One impact of a neutral 25 eV Ar atom on hydroxylated monoclinic HfO2(-111), with 2.3 terminal OH and 2.3 bridging OH per nm², after adding 6.1 HF per nm² (along the surface normal, aiming point 0.1 Å from the uppermost Hf atom, trajectory missing H 0.9 Å above the top by 1.56 Å and H 0.8 Å above the top by 1.62 Å, 0 K slab, depth d > 0 below the host's highest atom, d < 0 above it) was studied in r2SCAN molecular dynamics (remark: the total energy wasn't well conserved; one trajectory, not a mean), where its potential energy gained by the system at time 42.8 fs equals 5.24 eV, its potential energy gained by the system at time 58.7 fs equals 6.30 eV, its potential energy gained by the system at time 96.1 fs equals 12.99 eV, its potential energy gained by the system at time 160.9 fs equals 14.55 eV, its potential energy gained by the system at time 282.1 fs equals 11.47 eV and its potential energy gained by the system at time 362.7 fs equals 11.54 eV. The reaction N-H* + Mg(EtCp)2 → N-Mg(EtCp)* + EtCpH (first ligand exchange) on β-Si₃N₄(0001) surface with 6.0 NH₂/nm² and 6.0 NH/nm² (A_cell = 1.50 nm²) was studied in HSE06-D3(BJ)//r2SCAN+rVV10 with a ωB97M-V cluster correction (remark: r2SCAN+rVV10 missed its lab check on barriers; includes a rearrangement after desorption), where its overall activation energy (maximum energy increase from any state to any later state, including desorption) equals 1.43 eV. Within DFT-r2SCAN, the H-Na pair (Hᵢ–Na(Cd)) in zincblende CdTe [F4̄3m] (charge 0, C3v symmetry, atom: the defect's Na, with 6 Te, 3 Cd and 1 H as neighbours) is found to have a largest eigenvalue of the on-site force-constant matrix (all other atoms held fixed) of 2.72 eV/Å², a self-force constant along the middle principal axis with the rest of the lattice frozen of 2.71 eV/Å² and a smallest eigenvalue of the on-site force-constant matrix with all other atoms held fixed of 1.23 eV/Å². Within DFT-r2SCAN, a Zn atom (bonded to 4 O; 2.99 Å from the defect) at interstitial H (charge -1; as H on metal; nearest metals In at 1.8 Å, Zn at 1.8 Å, Zn at 2.8 Å, Zn at 2.9 Å and Zn at 3.0 Å) in amorphous indium zinc oxide with an atomic In:Zn ratio of 1:5 (remark: such values missed their lab check; a learned potential made the glass; usually not the lowest form at this charge) is found to have a QCC C_Q for Zn-67 of 18.9 MHz and a η (EFG) of 0.56. The Ge-Ca pair (Ge(Ga)–Ca(Ga)) in monoclinic Ga₂O₃ (charge +1, spin 1/2, on the Ga site with 4 O at a mean 1.84 Å and the Ga site with 6 O at a mean 2.00 Å, about C1 symmetry, nucleus: Ca with 6 O at 2.18 to 2.31 Å, part of the defect, 2.31 Å from the atom with the most spin) was studied in r2SCAN on HSE06 geometries, where its quadrupole coupling constant e²qQ/h of ⁴³Ca equals -3.24 MHz and its net spin within the atom's Voronoi cell equals -0.002 electrons. An In atom (with a share of the trapped electrons; neighbours O at 2.13, 2.18, 2.23, 2.25 and 2.55 Å; nearest metal In at 2.86 Å; 4.11 Å from the defect) at an O vacancy holding one H (charge -1; as H on metal; the missing O was bonded to 3 Ga; nearest metals Ga at 1.9 Å, Ga at 2.1 Å, Ga at 2.4 Å, Ga at 2.7 Å and Ga at 3.4 Å) in amorphous indium gallium oxide with an atomic In:Ga ratio of 1:2 was studied in LAK ΔSCF on r2SCAN geometries (remark: not checked against measurements; a learned potential made the glass; it may ionize in a larger cell; metals trap two of the electrons, and in HSE06 such forms are almost never as stable as charge +1; without the cell's charged background, about 0.2 eV higher per unit of positive charge), where its In 3d core-level shift (CLS) from the mean In binding energy in the pristine film equals -0.69 eV. An In atom (bonded to 6 O; 3.30 Å from the defect) at interstitial H (charge +1; as a hydroxyl; nearest metals In at 2.7 Å, In at 2.7 Å, In at 2.9 Å, Zn at 3.1 Å and In at 3.1 Å) in amorphous multicomponent oxide with In, Ga and Zn cations in a mole ratio of 10:1:1 was studied in DFT-r2SCAN (remark: not checked against measurements; a learned potential made the glass; without the cell's charged background, about 0.2 eV higher per unit of positive charge; with the core hole its sign may differ), where its In 1s binding energy shift in the initial-state approximation, relative to the In mean in the pristine film equals -0.32 eV and its In 1s binding energy shift in the initial-state approximation, relative to the same atom without the defect equals 0.09 eV. The band of the symmetric C-H stretch of CH3 bonded to Si (the lower in wavenumber of 2 such; one mode per cell) at the reacting site after the step O-H* + HfCl4 → O-HfCl3* + HCl on α-cristobalite SiO₂(101) with OSi(CH3)3 and OH surface densities of 2.4 and 2.4 nm⁻², respectively (1.6 nm² per periodic cell) was studied in rev-vdW-DF2 (remark: one of several forms of this termination; the product may have lower forms), where its d_avg of the bonds involved in the stretching mode equals 1.108 Å. Nb/Ta(110) (single adatom) was studied in RPBE (remark: the same calculation in r2SCAN+rVV10 missed its lab check on metal adatoms; functionals disagree on its spin), where its atomic adsorption energy with respect to the isolated atom (negative means binding) equals -5.470 eV. A surface Co atom (bonded to 7 Si, and to P of the adsorbate; 0.2 Å below the adsorbate-free surface's top heavy atom) beside intact adsorbed PCl3 on clean CoSi₂(111) surface with Si–Co–Si trilayer termination (θ = 0.91 nm⁻²) was studied in RPBE ΔSCF on r2SCAN+rVV10 geometries (remark: its lab check passed, but had no case like this; at best metastable, as a reacted form is lower), where its binding energy offset of the cobalt 2p3/2 photoemission peak from the substrate's own peak equals 0.16 eV. Within transition-state theory on RPBE//r2SCAN+rVV10, the reaction O-Zr(NMe2)3* + H2O → O-Zr(NMe2)2(OH)* + HNMe2 (co-reactant's ligand exchange; following O-H* + Zr(NMe2)4 → O-Zr(NMe2)3* + HNMe2; the grafted Zr is bonded to two O and one OH of the surface) on monoclinic ZrO₂(001) bearing 7.5 bridging OH per nm² (hydroxylated) (A_cell = 1.07 nm²) (remark: r2SCAN+rVV10 missed its lab check on barriers; a higher saddle may lie on the way; a lower path may exist; the barrier may be largely the molecule's release from another site) is found to have a decadic logarithm of the rate of passage over the barrier (s⁻¹ per empty site) starting from gas at 1 Torr and 100 °C of -9.9, a decadic logarithm of the rate of passage over the barrier (s⁻¹ per empty site) starting from gas at 1 Torr and 200 °C of -7.5, a decadic logarithm of the rate of passage over the barrier (s⁻¹ per empty site) starting from gas at 1 Torr and 300 °C of -5.9 and a decadic logarithm of the rate of passage over the barrier (s⁻¹ per empty site) starting from gas at 1 Torr and 400 °C of -4.7. A C atom (in C2H8N, which has no bond to the surface; bonded to 3 H and N; one of 2 alike) of reacted HNMe2 (turned into C2H8N (with H from the slab, with no bond to the surface)) on zinc-blende ZnS(110) with one H₂S per top-layer Zn, one third dissociated to SH + H (θ = 0.82 nm⁻²) was studied in r2SCAN ΔSCF on r2SCAN+rVV10 geometries (remark: its lab check passed, but had no case like this; the surface is metastable, as it has a lower form; other products may be lower), where its C 1s core ionization energy (relative to the vacuum level of the surface with no adsorbate, calibrated using one experimental peak) equals 291.59 eV. Within ωB97M-V//ωB97X-D3(BJ) (ωB97X-V for some structures), the gas-phase oxidative addition Ru(C6H6) + PH3 → RuH(C6H6)(PH2) (remark: this method missed its lab check on transition metals' reaction enthalpies) is found to have a ΔH of reaction at 298 K of -197.6 kJ mol⁻¹, a reaction Gibbs energy Δ_rG at 100 °C and 1 bar of -140.3 kJ mol⁻¹, a reaction Gibbs energy Δ_rG at 200 °C and 1 bar of -124.6 kJ mol⁻¹, a reaction Gibbs energy Δ_rG at 300 °C and 1 bar of -109.0 kJ mol⁻¹ and a reaction Gibbs energy Δ_rG at 400 °C and 1 bar of -93.4 kJ mol⁻¹. the reaction of the NH₂O⁻ anion with GeH(OH)₂–SiH₃ (model compound for SiGe) that cleaves the Ge–Si linkage in water (explicit solvation by 3 further H2O, 1 mol dm⁻³ etchant, by an associative mechanism) was studied in ωB97M-V/SMD//B3LYP-D4 (remark: this method missed its lab check; the change with temperature is unreliable; ωB97M-V's barriers for Ge and SiGe are far above those from measured etch rates), where its Gibbs free energy barrier at 80 °C (largest rise from the reactants or any preceding minimum) equals 94.7 kJ mol⁻¹ and its base-10 logarithm of the per-bond Eyring rate in s⁻¹ at 80 °C and an etchant concentration of 1 mol L⁻¹ equals -1.1. The S-O pair (S(N)–O(N)) in wurtzite AlN [P6₃mc] (lowest-energy structure taken separately for each charge) was studied in DFT-HSE06 (remark: not checked against measurements), where its change in defect formation energy at -1.5% volumetric strain under hydrostatic deformation, charge state 0 equals 337 meV, its change in defect formation energy at +1.5% volumetric strain under hydrostatic deformation, charge state 0 equals -331 meV, its change in defect formation energy at -2% biaxial strain in the (001) plane for charge state 0 equals 561 meV, its change in defect formation energy at +2% biaxial strain in the (001) plane for charge state 0 equals -625 meV, its strain-induced shift in formation energy for the lowest-energy defect orientation, uniaxial stress along [100], -1% strain, q = 0 equals 58 meV and its strain-induced shift in formation energy for the lowest-energy defect orientation, uniaxial stress along [100], +1% strain, q = 0 equals -164 meV. Within DFT-r2SCAN, TaN [P6̄2m] (ε-phase, tensile loading axis [21̄1̄0], lateral and shear stresses relaxed) is found to have a frequency of the softest non-translational phonon mode in a small supercell under 17.5% tensile strain (negative values denote imaginary modes) of 2.30 THz.